Calculated properties

Sc4Pd2CuAl (space group R-3m)
functional: r2SCAN
electrons per atom (filled shells, Al 3p): 2.7
band centre from the Fermi level (filled shells, Al 3p): -2.29 eV

ordered Mg$_{0.75}$Zn$_{0.25}$Ga$_{3}$ (space group P4/mmm, #123)
functional: r2SCAN
electrons per atom (filled shells, Zn 3d): 10
band centre from the Fermi level (filled shells, Zn 3d): -7.79 eV
electrons per atom (filled shells, Ga 4s): 1.3
band centre from the Fermi level (filled shells, Ga 4s): -5.63 eV
electrons per atom (filled shells, Ga 4p): 2.2
band centre from the Fermi level (filled shells, Ga 4p): -4.07 eV

Ba2Mg12Sn7 (space group P-3)
functional: r2SCAN
electrons per atom (filled shells, Ba 5p): 6.0
band centre from the valence band top (filled shells, Ba 5p): -14.40 eV
electrons per atom (filled shells, Sn 5s): 1.7
band centre from the valence band top (filled shells, Sn 5s): -7.70 eV
electrons per atom (filled shells, Sn 5p): 4.5
band centre from the valence band top (filled shells, Sn 5p): -2.37 eV

Cs$_{3}$Sn$_{2}$I$_{2}$Br$_{5}$ (space group I4/mmm, #139)
functional: r2SCAN+rVV10
electrons per atom (filled shells, Cs 5p): 6.0
band centre from the valence band top (filled shells, Cs 5p): -8.99 eV
electrons per atom (filled shells, Sn 5s): 1.9
band centre from the valence band top (filled shells, Sn 5s): -6.12 eV
electrons per atom (filled shells, Sn 5p): 1.6
electrons per atom (filled shells, I 5p): 5.6

BaRh$_{2}$F$_{12}$ (space group P$\bar{1}$, #2)
functional: r2SCAN+rVV10
electrons per atom (filled shells, Ba 5p): 6.0
band centre from the valence band top (filled shells, Ba 5p): -10.12 eV
electrons per atom (filled shells, Rh 4d): 6.3
band centre from the valence band top (filled shells, Rh 4d): -4.67 eV
electrons per atom (filled shells, F 2p): 5.5
band centre from the valence band top (filled shells, F 2p): -3.43 eV

hexagonal barium titanate (space group P6$_{3}$/mmc, #194)
functional: r2SCAN
electrons per atom (filled shells, Ba 5p): 5.9
band centre from the valence band top (filled shells, Ba 5p): -10.41 eV
electrons per atom (filled shells, Ti 3d): 2.0
band centre from the valence band top (filled shells, Ti 3d): -3.12 eV
electrons per atom (filled shells, O 2p): 5.1
band centre from the valence band top (filled shells, O 2p): -2.11 eV

YScMg4 (space group Immm)
functional: r2SCAN
electrons per atom (filled shells, Y 4d): 2.7
band centre from the Fermi level (filled shells, Y 4d): -1.16 eV
electrons per atom (filled shells, Sc 3d): 2.0
band centre from the Fermi level (filled shells, Sc 3d): -0.89 eV

BaNi4As2 (space group R-3m)
functional: r2SCAN
electrons per atom (filled shells, Ba 5p): 6.0
band centre from the Fermi level (filled shells, Ba 5p): -13.86 eV
electrons per atom (filled shells, Ni 3d): 8.9
band centre from the Fermi level (filled shells, Ni 3d): -1.87 eV
electrons per atom (filled shells, As 4s): 1.7
band centre from the Fermi level (filled shells, As 4s): -11.82 eV

MnRhIr$_{6}$ (space group P4/mmm, #123)
functional: r2SCAN
electrons per atom (filled shells, Mn 3d): 5.6
band centre from the Fermi level (filled shells, Mn 3d): -3.09 eV
electrons per atom (filled shells, Rh 4d): 8.1
band centre from the Fermi level (filled shells, Rh 4d): -3.68 eV
electrons per atom (filled shells, Ir 5d): 7.9
band centre from the Fermi level (filled shells, Ir 5d): -3.76 eV

ordered ScTe$_{0.2}$Se$_{0.8}$ (space group Immm, #71)
functional: r2SCAN
electrons per atom (filled shells, Se 4p): 4.8
band centre from the Fermi level (filled shells, Se 4p): -5.29 eV

Rb$_{3}$LaCe$_{2}$Te$_{6}$ (space group C2/m, #12)
functional: r2SCAN+rVV10
electrons per atom (filled shells, Rb 4p): 6.0
band centre from the valence band top (filled shells, Rb 4p): -11.52 eV
electrons per atom (filled shells, La 5d): 1.8
electrons per atom (filled shells, La 4f): 0.2
band centre from the valence band top (filled shells, La 4f): -1.47 eV
electrons per atom (filled shells, Ce 5d): 1.8

BaCaMoF7 (space group P21/c)
functional: r2SCAN+U
electrons per atom (filled shells, Ba 5p): 5.9
band centre from the valence band top (filled shells, Ba 5p): -10.97 eV
electrons per atom (filled shells, Mo 4d): 3.9
band centre from the valence band top (filled shells, Mo 4d): -2.42 eV
electrons per atom (filled shells, F 2p): 5.7
band centre from the valence band top (filled shells, F 2p): -4.05 eV